Simulation summary

Within PBEsol+DMFT, PtV2Zr2Se10 in #156 is found to have a maximum dynamically screened moment of a d shell in the paramagnetic state of 1.309 μ_B, an instantaneous d-shell moment (maximum over sites) of 2.121 μ_B and a ratio of the quasiparticle effective mass to the band mass of 2.116.
Within PBEsol, Cu2Au7 in #162 is found to have a bulk modulus K of 172 GPa.
Within r2SCAN, inverse Heusler CoFe2Si is found to have a bulk modulus K of 216 GPa.
Within HSE06, CrBaO4 in #88 (under uniaxial strain of -1.5% in the [100] direction) is found to have a calculated minimum vertical band gap of 3.952 eV. Experiment gives unstrained CrBaO4 (Pnma) a band gap of 2.63 eV.
InKSe2 in #166 (in the unit cell of AgInSe2) was studied in PBEsol, where its avg. NN distance rNN equals 2.734 angstrom and its average of the 6 shortest interatomic distances from the K site equals 2.909 angstrom.
Within r2SCAN, CdAu2GeSe2Te2 in #42 is found to have a DOS near EF (about ±0.2 eV) of 0.071 states/eV per atom.
Within PET-OMat-S (machine-learned potential), AlZnRh4Sc2 in #166 is found to have a lowest Γ-point phonon frequency excluding acoustic modes (imaginary reported as negative) of 107.5 cm⁻¹.
Rb2Sc2Bi2Se in I4/mmm was studied in PET-OMat-S (machine-learned potential) (remark: without LO-TO splitting), where its highest phonon wavenumber at q = 0 (without LO–TO splitting) equals 319 cm⁻¹.
SnNiNa2O4 in #10 (120° spin-spiral state) was studied in PBEsol, where its magnetic moment per atom equals 0.00 μB per atom.
NaCsTeSe in #156 was studied in MS1, where its electron band mass equals 0.42 m_0.
Mg2SeS in #26 was studied in G0W0+BSE, where its R at 589 nm equals 14.61 % and its real refractive index (589 nm) equals 2.238.
In4SbTe3S in Cm was studied in GAM, where its DOS near EF (about ±0.2 eV) equals 0.260 states/eV per atom.
Within PBEsol, Ni2Fe7 in #164 (under biaxial strain of +3.6% in the (0001) plane) is found to have a magnetic moment per atom of 2.17 μB per atom.
Within AM05, InAuAg2 in #123 is found to have a DOS near EF (about ±0.2 eV) of 0.279 states/eV per atom and an average Fermi velocity of 12.57 10⁵ m/s.
Within r2SCAN, Al2Fe3Si in #164 is found to have a DOS near EF (about ±0.2 eV) of 0.763 states/eV per atom.
Within rev-vdW-DF2, Nb2O5 in P-1 (at 4 GPa) is found to have a calculated minimum vertical band gap of 2.762 eV. Experimentally, Nb2O5 (orthorhombic, Pbam) at ambient pressure has a band gap of 3.5 eV.
Within PBEsol, InHf8 in #139 is found to have an E_form of -0.07 eV atom⁻¹.
Ba3SSe2 in Immm was studied in PBEsol, where its cell volume per atom equals 34.1 Å³ per atom.
Within PBEsol+SOC, Rh2CrZr in #47 is found to have a DOS near EF (about ±0.4 eV) of 0.875 states/eV per atom, a highest spin magnetic moment among all atomic sites of 3.008 μ_B and a largest magnitude of the atomic orbital moment μL of 0.008 μ_B.
Within EV93, GaCoFe in #194 is found to have a DOS near EF (about ±0.2 eV) of 0.669 states/eV per atom, a spin polarization P close to the Fermi level of -34.20 % and a highest spin magnetic moment among all atomic sites of 2.525 μ_B.
LT-PtTiGe (+1.2% shear deformation between [001] and [110]) was studied in MACE-MPA-0+D3(BJ) (machine-learned potential), where its strain energy Es equals 0.519 meV per atom and its shearing stress equals 0.799 GPa.
tetragonal Nb5Ge3 (15 GPa) was studied in r2SCAN, where its volumetric strain equals -6.530 %.
Within HLE16, Ga6P4SbAs in #21 is found to have an electron band mass of 0.10 m_0.
Al7PAs2Sb4 in R3m (at 6 GPa) was studied in mTASK, where its electron band mass equals 0.32 m_0.